Computed values

1. MgAg2GeTe4 (I-4): r2SCAN+rVV10 volume 31.4 Å³/atom
2. GaZr4N2 (P6_3/mmc), neutral point defect V_N: r²SCAN M_tot(with vacancy) − M_tot(pristine) 1.26 μB
3. PdSc (Pm-3m): r2SCAN with the RPA's correction average E_f of a set of vacancies after RPA correction 1.42 eV
4. In3Mg2Na3 (R-3m): r2SCAN+rVV10 D_calc 4.01 g/cc, signed distance to the hull of all other phases (positive above) 47 meV atom⁻¹, E_coh 2.01 eV atom⁻¹, electronic density of states at the Fermi level N(E_F) 0.27 per eV per atom
5. WBi2O6 (Aea2): HSE06 theoretical energy gap 3.14 eV
6. zircon-type ThGeO4: HSE06 theoretical lowest direct bandgap 5.94 eV, theoretical band gap with SOC 5.68 eV
7. BiKGeTe3 (P3m1): HSE06 theoretical lowest direct bandgap 1.67 eV, theoretical band gap with SOC 0.54 eV
8. GaRhY2 (P2_1/m): r2SCAN+rVV10 D_calc 6.54 g/cc, signed distance to the hull of all other phases (positive above) 50 meV atom⁻¹, E_coh 5.15 eV atom⁻¹, electronic density of states at the Fermi level N(E_F) 0.84 per eV per atom